Computed values

Q: What does r2SCAN ΔSCF on r2SCAN+rVV10 geometries give for a surface Hf atom (bonded to 5 O and F; 3.2 Å below the surface's top heavy atom; one of 2 alike) of amorphous HfO₂ surface with F at an areal density of 6.7 atoms/nm² (remark: its lab check passed, but had no case like this; one small patch, and a learned potential made the glass; the surface is metastable, as it has a lower form; less sure for a transition metal in a compound)?
A: The EB(Hf 4f7/2) − EB(substrate Hf 4f7/2) is 0.64 eV, the Hf 4f7/2 initial-state shift vs. the substrate line is 0.48 eV and the final-state contribution to the Hf 4f7/2 core-level shift relative to the substrate peak is 0.16 eV.